DFT results

6H-carborundum, started as P63mc (form 2); PBE+D3(BJ) (remark: doubtful: it includes the strain energy of another functional's geometry); relative energy E$_{rel}$ (reference: P3m1 structure) -0.26 meV per atom